{"formula": "GaSnCl₃", "sg": "R3̄, #148", "xc": "r2SCAN+rVV10", "density-of-states mass of conduction electrons [m_0]": 3.0, "N_C (300 K) [cm⁻³]": 1.3e+20, "energy distance from the lowest conduction band to the next [eV]": 0.17, "valence-band hole effective mass [m_0]": 4.6, "valence-band density-of-states effective mass [m_0]": 3.9, "N_V (300 K) [cm⁻³]": 2e+20}